crystal & space group & case & theory & remark & result \\
\hline
MgRhSb & F-43m & Ca$_{Mg}$, 1 in 8 & DFT-PBEsol & - & near-Fermi-level density of states (DOS, window half-width ≈ 0.4 eV) 0.598 states/eV per atom \\
Ba2Rh5Ge4 & Fmmm & neutral N interstitial, 33-atom cell & revTPSS & - & near-Fermi-level density of states (DOS, window half-width ≈ 0.4 eV) 0.395 states/eV per atom \\
LiRhGa2 & Fm-3m & neutral Li-on-Rh antisite, 64-atom cell & DFT (LDA) & - & near-Fermi-level density of states (DOS, window half-width ≈ 0.4 eV) 0.356 states/eV per atom \\
TiWNiCu & P4mm & - & DFT-r2SCAN & - & near-Fermi-level density of states (DOS, window half-width ≈ 0.4 eV) 0.764 states/eV per atom; spin polarisation near the Fermi level 11.54 %; highest spin magnetic moment among all atomic sites 0.638 Bohr magnetons \\
SnGe7 & Pm & P substituting for Ge (site 14 of 14), 3.57% P & rev-vdW-DF2 & - & near-Fermi-level density of states (DOS, window half-width ≈ 0.4 eV) 0.159 states/eV per atom \\
BaSi2 & P6/mmm & Cs substituting for Ba, 1 in 12 & DFT-r2SCAN & - & near-Fermi-level density of states (DOS, window half-width ≈ 0.4 eV) 0.505 states/eV per atom \\
L12-ordered CrPt$_3$ & - & In$_{Cr}$, 1 in 8 & EV93 & - & near-Fermi-level density of states (DOS, window half-width ≈ 0.4 eV) 1.108 states/eV per atom; spin polarisation near the Fermi level 52.76 %; highest spin magnetic moment among all atomic sites 2.908 Bohr magnetons \\
Ba$_2$MoO$_4$ & I4/mmm & neutral B$_{i}$, 35-atom cell & BLYP & - & near-Fermi-level density of states (DOS, window half-width ≈ 0.4 eV) 0.375 states/eV per atom \\
Ge$_2$MoSi$_2$W & Amm2 & - & HSEsol & - & near-Fermi-level density of states (DOS, window half-width ≈ 0.4 eV) 0.089 states/eV per atom \\
MgPd$_5$Te & P4/mmm & - & DFT-r2SCAN & - & near-Fermi-level density of states (DOS, window half-width ≈ 0.4 eV) 0.288 states/eV per atom \\
YScSe2 & R3m & - & r²SCAN+SOC & - & near-Fermi-level density of states (DOS, window half-width ≈ 0.4 eV) 0.441 states/eV per atom \\
Hf3TiBi4 & Pmmn & neutral Hf vacancy (next to 5 Bi, 3 Hf and 1 Ti), 32-atom cell & HSE06+D3(BJ) & - & near-Fermi-level density of states (DOS, window half-width ≈ 0.4 eV) 0.516 states/eV per atom \\
ScZnVO4 & Imma & neutral Sc vacancy, 28-atom cell & DFT-HSE06 & - & near-Fermi-level density of states (DOS, window half-width ≈ 0.4 eV) 0.106 states/eV per atom; spin polarisation near the Fermi level 100 %; total spin magnetic moment of the cell 5 Bohr magnetons \\
GePt$_2$Si$_2$ & P-1 & neutral V$_{Pt}$ (9-fold site), 30-atom cell & DFT-HSE06 & - & near-Fermi-level density of states (DOS, window half-width ≈ 0.4 eV) 0.276 states/eV per atom \\
Cu$_5$Na$_8$O$_{10}$ & Cm & - & DFT-PBEsol & - & near-Fermi-level density of states (DOS, window half-width ≈ 0.4 eV) 0.283 states/eV per atom; spin polarisation near the Fermi level 37.63 %; highest spin magnetic moment among all atomic sites 0.371 Bohr magnetons \\
Cu4TeSe5 & Pmmn & neutral Se vacancy (next to 4 Cu), 40-atom cell & DFT-HSE06 & - & near-Fermi-level density of states (DOS, window half-width ≈ 0.4 eV) 0.377 states/eV per atom \\
AsC$_2$Ti$_3$ & P6$_3$/mmc & neutral V$_{Ti}$ (6-fold site), 48-atom cell & DFT-PBEsol & - & near-Fermi-level density of states (DOS, window half-width ≈ 0.4 eV) 0.413 states/eV per atom \\
Mo$_6$NbTa$_5$ & Immm & neutral B$_{i}$, 24-atom cell & SG4 & - & near-Fermi-level density of states (DOS, window half-width ≈ 0.4 eV) 0.653 states/eV per atom \\
Ca$_2$NPdRh & P4/mmm & O$_{N}$, 1 in 6 & DFT-r2SCAN & - & near-Fermi-level density of states (DOS, window half-width ≈ 0.4 eV) 0.432 states/eV per atom \\
BMg$_2$Pd$_6$ & Fm-3m & - & DFT (LDA) & - & near-Fermi-level density of states (DOS, window half-width ≈ 0.4 eV) 0.429 states/eV per atom \\
RuPtO4 & I41md & - & DFT (LDA) & - & near-Fermi-level density of states (DOS, window half-width ≈ 0.4 eV) 0.477 states/eV per atom \\
Al$_2$Pt$_3$Sr & P6/mmm & - & mBEEF & - & near-Fermi-level density of states (DOS, window half-width ≈ 0.4 eV) 0.287 states/eV per atom \\
C$_2$ScTa & Pmmn & B$_{C}$ (next to 2 Sc and 4 Ta), 6.25% B & DFT-PBEsol & - & near-Fermi-level density of states (DOS, window half-width ≈ 0.4 eV) 0.199 states/eV per atom \\
MoNi$_3$Pt$_4$W & Cm & - & DFT-r2SCAN & - & near-Fermi-level density of states (DOS, window half-width ≈ 0.4 eV) 0.589 states/eV per atom; mixing enthalpy with respect to C2/m W$_2$Pt$_4$Ni$_3$ and C2/m Mo$_2$Pt$_4$Ni$_3$ -0.397 meV per atom \\
Al$_2$Co$_2$Ti & I4/mmm & - & PBEsol+SOC & doubtful: the average over energy may be far from the value at the Fermi level itself, and can even change the other way & near-Fermi-level density of states (DOS, window half-width ≈ 0.4 eV) 0.950 states/eV per atom \\
Ta2BSe2 & - & sheet & TASK & - & near-Fermi-level density of states (DOS, window half-width ≈ 0.4 eV) 0.277 states/eV per atom \\
2H-tantalum disulfide & - & Cd$_{Ta}$, 1 in 8 & rVV10 & - & near-Fermi-level density of states (DOS, window half-width ≈ 0.4 eV) 0.582 states/eV per atom \\
YRu4P2 & P42/mnm & Cu substituting for Ru, 1 in 16 & r²SCAN+rVV10 & - & near-Fermi-level density of states (DOS, window half-width ≈ 0.4 eV) 0.707 states/eV per atom \\
CuHfZr$_2$ & P4/mmm & neutral Zr$_{i}$, 32-atom cell & DFT-r2SCAN & - & near-Fermi-level density of states (DOS, window half-width ≈ 0.4 eV) 0.942 states/eV per atom \\
TiMo2NbSe8 & Pmm2 & - & DFT-HSE06 & - & near-Fermi-level density of states (DOS, window half-width ≈ 0.4 eV) 0.373 states/eV per atom \\
Pd3Sn2S2 & I213 & N substituting for S, 1 in 8 & r²SCAN+SOC & - & near-Fermi-level density of states (DOS, window half-width ≈ 0.4 eV) 0.323 states/eV per atom \\
V2Sn2SSe7 & Cm & P substituting for Se (site 5 of 7), 14.3% P & DFT-r2SCAN & - & near-Fermi-level density of states (DOS, window half-width ≈ 0.4 eV) 0.488 states/eV per atom; spin polarisation near the Fermi level 42.18 %; total spin magnetic moment of the cell 2.499 Bohr magnetons; highest spin magnetic moment among all atomic sites 1.659 Bohr magnetons \\